1. Bi$_{2}$NY$_{4}$ (space group I4/mmm, No. 139): r²SCAN+rVV10 n(N 2p) per atom summed over filled states 4.1, normalized first moment of the occupied N 2p projected density of states about E$_{F}$ -4.10 eV
2. K5(AsO4)F2 (space group Amm2): r²SCAN n(K 3p) per atom summed over filled states 6.0, occupied K 3p band center relative to the valence band maximum -11.62 eV, n(As 4s) per atom summed over filled states 0.5, occupied As 4s band center relative to the valence band maximum -7.08 eV, n(As 4p) per atom summed over filled states 1.2, occupied As 4p band center relative to the valence band maximum -3.60 eV
3. CuLaNi$_{2}$ (space group R$\bar{3}$m, No. 166): r²SCAN n(La 5d) per atom summed over filled states 2.6, normalized first moment of the occupied La 5d projected density of states about E$_{F}$ -2.80 eV, n(La 4f) per atom summed over filled states 0.3, normalized first moment of the occupied La 4f projected density of states about E$_{F}$ -1.97 eV, n(Ni 3d) per atom summed over filled states 8.9, normalized first moment of the occupied Ni 3d projected density of states about E$_{F}$ -1.77 eV
4. Ce6TiSi2S14 (space group P3): r²SCAN n(S 3p) per atom summed over filled states 4.6, occupied S 3p band center relative to the valence band maximum -3.72 eV
5. niobium pentafluoride (NbF$_{5}$) (space group C2/m, No. 12): r²SCAN+rVV10 n(Nb 4d) per atom summed over filled states 2.2, occupied Nb 4d band center relative to the valence band maximum -2.89 eV, n(F 2p) per atom summed over filled states 5.4, occupied F 2p band center relative to the valence band maximum -1.43 eV
6. Ba$_{6}$I$_{3}$PSe$_{2}$ (space group C2/m, No. 12): r²SCAN+rVV10 n(I 5p) per atom summed over filled states 5.7, normalized first moment of the occupied I 5p projected density of states about E$_{F}$ -5.51 eV
7. BiMgPt (space group F$\bar{4}$3m, No. 216): r²SCAN n(Pt 5d) per atom summed over filled states 9.3, normalized first moment of the occupied Pt 5d projected density of states about E$_{F}$ -3.29 eV, n(Bi 6s) per atom summed over filled states 1.8, normalized first moment of the occupied Bi 6s projected density of states about E$_{F}$ -11.24 eV, n(Bi 6p) per atom summed over filled states 3.7, normalized first moment of the occupied Bi 6p projected density of states about E$_{F}$ -3.37 eV
8. CuMg$_{2}$Pd$_{4}$Sb (space group R$\bar{3}$m, No. 166): r²SCAN n(Sb 5p) per atom summed over filled states 3.7, normalized first moment of the occupied Sb 5p projected density of states about E$_{F}$ -4.24 eV
9. C4H7CdIN2OS2 (space group P21/c): r²SCAN+rVV10 n(N 2p) per atom summed over filled states 3.9, occupied N 2p band center relative to the valence band maximum -4.87 eV, n(H 1s) per atom summed over filled states 0.7, occupied H 1s band center relative to the valence band maximum -5.95 eV, n(S 3p) per atom summed over filled states 4.4, occupied S 3p band center relative to the valence band maximum -2.10 eV
10. CaLaGa3O7 (space group P21): r²SCAN n(La 5d) per atom summed over filled states 1.1, occupied La 5d band center relative to the valence band maximum -2.14 eV, n(La 4f) per atom summed over filled states 0.2, occupied La 4f band center relative to the valence band maximum -1.33 eV, n(Ga 4s) per atom summed over filled states 0.5, occupied Ga 4s band center relative to the valence band maximum -4.96 eV
11. As$_{2}$HgK$_{4}$ (space group R$\bar{3}$m, No. 166): r²SCAN+rVV10 n(As 4p) per atom summed over filled states 4.6, occupied As 4p band center relative to the valence band maximum -0.82 eV
12. Cl$_{3}$H$_{4}$NPd (space group P$\bar{4}$m2, No. 115): r²SCAN n(N 2p) per atom summed over filled states 4.2, occupied N 2p band center relative to the valence band maximum -8.74 eV, n(H 1s) per atom summed over filled states 0.5, occupied H 1s band center relative to the valence band maximum -8.73 eV, n(Pd 4d) per atom summed over filled states 8.7, occupied Pd 4d band center relative to the valence band maximum -2.42 eV